compound & space group & case & theory & remark & result \\
\hline
La4PtSeS2 & P2/m, No. 10 & P_S defect (site 1 of 2), 1 out of 8 & DFT-HSE06 & - & N(E) within ~0.4 eV of EF 0.509 states/eV per atom \\
U2Ir2Sn & P4/mbm, No. 127 & neutral Ir_Sn defect, cell size N_atoms = 30 & GAM & - & N(E) within ~0.4 eV of EF 2.057 states/eV per atom; electron spin polarization in an energy window around EF 68.33 %; total spin moment per cell 23.48 Bohr magnetons; max. atomic spin moment ms 2.055 Bohr magnetons \\
Ca2Au9Sn & C2/m, No. 12 & Pd_Au defect (6-fold site), 1 out of 27 & HSEsol & - & N(E) within ~0.4 eV of EF 0.275 states/eV per atom \\
TiV2Si6 & C222 & neutral V vacancy, 36-atom cell & WC & - & N(E) within ~0.4 eV of EF 0.394 states/eV per atom \\
W2N3 & P63/mmc & P substituting for N (3-fold site), 1 in 24 & SCAN+rVV10 & - & N(E) within ~0.4 eV of EF 0.318 states/eV per atom \\
VPd4Ni3Ge4 & Amm2, No. 38 & neutral Vac_Pd defect (next to 5 Ge, 3 Ni, 4 Pd and 1 V), cell size N_atoms = 36 & DFT-PBEsol & - & N(E) within ~0.4 eV of EF 0.610 states/eV per atom; electron spin polarization in an energy window around EF 2.26 %; total spin moment per cell 4.799 Bohr magnetons; max. atomic spin moment ms 1.189 Bohr magnetons \\
Co2ZrSi2 & I4/mmm, No. 139 & In_Co defect, 1 out of 10 & DFT-PBEsol & - & N(E) within ~0.4 eV of EF 0.613 states/eV per atom \\
SnGeSi5C3 & Cm & - & rMS-RPBEl & - & N(E) within ~0.4 eV of EF 0.076 states/eV per atom \\
4Hb-tantalum diselenide & P63/mmc, No. 194 & vanadium incorporated on the tantalum sublattice (site 2 of 2), 25% V doping & r2SCAN+D3(BJ)+SOC & doubtful & N(E) within ~0.4 eV of EF 0.432 states/eV per atom; total spin moment per cell 1.812 Bohr magnetons; max. atomic spin moment ms 1.298 Bohr magnetons; magnitude of the largest atomic orbital magnetic moment 0.012 Bohr magnetons \\
CaMgAu2 & P4/mmm & neutral Mg vacancy, 32-atom cell & DFT-PBEsol & - & N(E) within ~0.4 eV of EF 0.400 states/eV per atom \\
Ni3Zn & I4/mmm, No. 139 & - & DFT-PBEsol & - & N(E) within ~0.4 eV of EF 1.145 states/eV per atom; electron spin polarization in an energy window around EF -31.00 %; max. atomic spin moment ms 0.361 Bohr magnetons \\
Zr3Ti3GaSb2 & P-62m, No. 189 & neutral V_Zr defect, cell size N_atoms = 27 & DFT-r2SCAN & - & N(E) within ~0.4 eV of EF 0.679 states/eV per atom \\
Ti3Se4 & P63/m, No. 176 & - & DFT (LDA) & doubtful: the average over energy may be far from the value at the Fermi level itself, and can even change the other way & N(E) within ~0.4 eV of EF 0.628 states/eV per atom \\
rocksalt titanium nitride & - & - & DFT-PBEsol & - & N(E) within ~0.4 eV of EF 0.395 states/eV per atom \\
BaCa2Au2 & Cmc21, No. 36 & Sr_Ba defect, 1 out of 6 & DFT-PBEsol & - & N(E) within ~0.4 eV of EF 0.712 states/eV per atom \\
Mo5Ru8Co & Cm, No. 8 & - & DFT-HSE06 & - & N(E) within ~0.4 eV of EF 0.742 states/eV per atom \\
Ta2Nb4Si5 & C2/c, No. 15 & neutral V_Si defect (next to 5 Nb, 3 Si and 2 Ta), cell size N_atoms = 44 & r2SCAN+SOC & - & N(E) within ~0.4 eV of EF 0.460 states/eV per atom \\
Mg2TaPd9 & P4/mmm, No. 123 & In_Mg defect, 1 out of 8 & SCAN+rVV10 & - & N(E) within ~0.4 eV of EF 0.652 states/eV per atom \\
Ni6ZnGa8 & R-3, No. 148 & neutral Ga_i defect, cell size N_atoms = 30 & DFT-PBEsol & - & N(E) within ~0.4 eV of EF 0.282 states/eV per atom \\
Nb5Ir7 & Pmm2, No. 25 & Ta_Nb defect (site 2 of 3), 10% Ta doping & DFT-HSE06 & - & N(E) within ~0.4 eV of EF 0.633 states/eV per atom \\
Hf4Ta4Mn7Ru & P-43m & - & DFT-r2SCAN & - & N(E) within ~0.4 eV of EF 0.621 states/eV per atom; electron spin polarization in an energy window around EF -43.44 %; max. atomic spin moment ms 0.466 Bohr magnetons; enthalpy of mixing ΔH_mix from the Fm-3m end members HfTaMn2 and HfTaRu2 -19.47 meV per atom \\
TiS & P63/mmc & Cl substituting for S, 1 in 18 & DFT-HSE06 & - & N(E) within ~0.4 eV of EF 0.395 states/eV per atom \\
face-centered cubic gold & - & Zr_Au defect, 1 out of 27 & DFT-r2SCAN & - & N(E) within ~0.4 eV of EF 0.373 states/eV per atom \\
Mg2GaGe & P21/m, No. 11 & neutral V_Ge defect, cell size N_atoms = 32 & DFT-HSE06 & - & N(E) within ~0.4 eV of EF 0.220 states/eV per atom \\